Computed values

Q: What does r²SCAN give for tetragonal Rh<sub>2</sub>Y<sub>5</sub>Zn (#140)?
A: The Y–Rh nearest-neighbor distance is 2.85 Å and the Y–Zn nearest-neighbor distance is 3.24 Å.

Q: What does r2SCAN+rVV10 give for monoclinic C<sub>12</sub>H<sub>12</sub>CuN<sub>12</sub> (#15)?
A: The C–H nearest-neighbor distance is 1.08 Å, the d<sub>NN</sub>(N–N) is 1.16 Å, the C–N nearest-neighbor distance is 1.32 Å, the d<sub>NN</sub>(C–C) is 1.39 Å and the Cu–N nearest-neighbor distance is 1.93 Å.

Q: What does r2SCAN+rVV10 give for YMnInSe3 (Cmcm)?
A: The Mn–Se nearest-neighbor distance is 2.48 Å, the Y–Se nearest-neighbor distance is 2.86 Å and the In–Se nearest-neighbor distance is 3.30 Å.

Task: estimate the r²SCAN result for orthorhombic Ge<sub>2</sub>InLa<sub>6</sub> (#71).
Answer: d<sub>NN</sub>(Ge–Ge) 2.51 Å, La–Ge nearest-neighbor distance 3.07 Å and La–In nearest-neighbor distance 3.36 Å